First-principles data

According to r²SCAN-L, LiCu3ZrTe4 [P-43m] (+2.4% shear strain between [001] and [110]) has a threshold energy for strong absorption (10 per micrometer) of 2.107 eV, a spectral reflectance at 589 nm of 37.32 %, a n(589 nm) of 4.086, a k at 589 nm of 0.458, a n(193 nm) of 2.051 and a k at 193 nm of 2.023.